Compound & Space group & System & Functional & Result \\
\hline
Mg₂ZrPt₃ & #123 & fixed Mg₂TaPt₃ cell & mBEEF & average DOS within approximately ±0.2 eV of the Fermi level 0.367 states/eV per atom \\
GaAl3N3As & Pm & +0.8% uniaxial strain along [100] & LDA & calculated VBM–CBM gap 0.00 eV \\